Calculated properties

- the gas-phase protolysis Ti(CH3)2Cp2 + N2H4 → Ti(NH2NH)(CH3)Cp2 + CH4: transition-state theory with Eckart tunneling on PBE0-D3(BJ)//ωB97X-D3(BJ) (remark: the same calculation in ωB97M-V missed its lab check on rates) log10 of the rate constant in cm³ molecule⁻¹ s⁻¹ (100 °C, high-pressure limit) -28.1, log10 of the rate constant in cm³ molecule⁻¹ s⁻¹ (200 °C, high-pressure limit) -25.5, log10 of the rate constant in cm³ molecule⁻¹ s⁻¹ (300 °C, high-pressure limit) -23.7, log10 of the rate constant in cm³ molecule⁻¹ s⁻¹ (400 °C, high-pressure limit) -22.4
- gas-phase abstraction Rh(MeCp)(chd) + NH2 → Rh(cyclo[C(CH2)CHCHCHCH])(chd) + NH3, chd: 1,3-cyclohexadiene: transition-state theory with Eckart tunneling on PW6B95-D3(BJ)//ωB97X-D3(BJ) (remark: not checked against measurements) log10 of the rate constant in cm³ molecule⁻¹ s⁻¹ (100 °C, high-pressure limit) -15.2, log10 of the rate constant in cm³ molecule⁻¹ s⁻¹ (200 °C, high-pressure limit) -15.0, log10 of the rate constant in cm³ molecule⁻¹ s⁻¹ (300 °C, high-pressure limit) -14.7, log10 of the rate constant in cm³ molecule⁻¹ s⁻¹ (400 °C, high-pressure limit) -14.6
- gas-phase ligand exchange Sb(N(CH3)2)3 + SiH2Cl2 → Sb(N(CH3)2)2Cl + SiH2ClN(CH3)2: transition-state theory with Eckart tunneling on PW6B95-D3(BJ)//ωB97X-D3(BJ) (remark: not checked against measurements; part of the path wasn't followed, so the barrier may be higher; a lower saddle may exist; overstated, as the saddle lies below the reactants) log10 of the rate constant in cm³ molecule⁻¹ s⁻¹ (100 °C, high-pressure limit) -17.3, log10 of the rate constant in cm³ molecule⁻¹ s⁻¹ (200 °C, high-pressure limit) -17.1, log10 of the rate constant in cm³ molecule⁻¹ s⁻¹ (300 °C, high-pressure limit) -16.9, log10 of the rate constant in cm³ molecule⁻¹ s⁻¹ (400 °C, high-pressure limit) -16.8
- protolysis reaction MoI4(g) + CH3CH(CH3)OH(g) → Mo(CH3CH(CH3)O)I3(g) + HI(g): transition-state theory with Eckart tunneling on PBE0-D3(BJ)//ωB97X-D3(BJ) (remark: the same calculation in ωB97M-V missed its lab check on rates) log10 of the rate constant in cm³ molecule⁻¹ s⁻¹ (100 °C, high-pressure limit) -17.4, log10 of the rate constant in cm³ molecule⁻¹ s⁻¹ (200 °C, high-pressure limit) -16.9, log10 of the rate constant in cm³ molecule⁻¹ s⁻¹ (300 °C, high-pressure limit) -16.5, log10 of the rate constant in cm³ molecule⁻¹ s⁻¹ (400 °C, high-pressure limit) -16.2
- Si(CH3)2(OCH3)2 + CH3OH → Si(CH3)(OCH3)3 + CH4 (gas-phase protonolysis): transition-state theory with Eckart tunneling on ωB97M-V//ωB97X-D3(BJ) (remark: this method missed its lab check on rates) log10 of the rate constant in cm³ molecule⁻¹ s⁻¹ (100 °C, high-pressure limit) -38.1, log10 of the rate constant in cm³ molecule⁻¹ s⁻¹ (200 °C, high-pressure limit) -33.3, log10 of the rate constant in cm³ molecule⁻¹ s⁻¹ (300 °C, high-pressure limit) -30.1, log10 of the rate constant in cm³ molecule⁻¹ s⁻¹ (400 °C, high-pressure limit) -27.8
- the gas-phase abstraction Ga(C2H5)3 + Cl → Ga(CH3CH)(C2H5)2 + HCl: transition-state theory with Eckart tunneling on PBE0-D3(BJ)//ωB97X-D3(BJ) (remark: in ωB97M-V at 300 °C it's limited by collisions, so only an upper bound; overstated, as the saddle lies below the reactants; the pair may be trapped as a complex) log10 of the rate constant in cm³ molecule⁻¹ s⁻¹ (100 °C, high-pressure limit) -9.4, log10 of the rate constant in cm³ molecule⁻¹ s⁻¹ (200 °C, high-pressure limit) -9.3, log10 of the rate constant in cm³ molecule⁻¹ s⁻¹ (300 °C, high-pressure limit) -9.3, log10 of the rate constant in cm³ molecule⁻¹ s⁻¹ (400 °C, high-pressure limit) -9.3
- gas-phase protolysis Hf(N(CH3)2)4 + (CH3)3CNH2 → Hf((CH3)3CNH)(N(CH3)2)3 + HN(CH3)2: transition-state theory with Eckart tunneling on ωB97M-V//ωB97X-D3(BJ) (remark: this method missed its lab check on rates) log10 of the rate constant in cm³ molecule⁻¹ s⁻¹ (100 °C, high-pressure limit) -16.9, log10 of the rate constant in cm³ molecule⁻¹ s⁻¹ (200 °C, high-pressure limit) -16.7, log10 of the rate constant in cm³ molecule⁻¹ s⁻¹ (300 °C, high-pressure limit) -16.6, log10 of the rate constant in cm³ molecule⁻¹ s⁻¹ (400 °C, high-pressure limit) -16.4
- gas-phase N2H4 addition to MoO2(acac)2 forming MoO(NH2NH)(acac)2(OH), acac: acetylacetonate: transition-state theory with Eckart tunneling on ωB97M-V//ωB97X-D3(BJ) (remark: not checked against measurements; part of the path wasn't followed, so the barrier may be higher; may be far slower at low pressure) log10 of the rate constant in cm³ molecule⁻¹ s⁻¹ (100 °C, high-pressure limit) -30.5, log10 of the rate constant in cm³ molecule⁻¹ s⁻¹ (200 °C, high-pressure limit) -27.4, log10 of the rate constant in cm³ molecule⁻¹ s⁻¹ (300 °C, high-pressure limit) -25.3, log10 of the rate constant in cm³ molecule⁻¹ s⁻¹ (400 °C, high-pressure limit) -23.8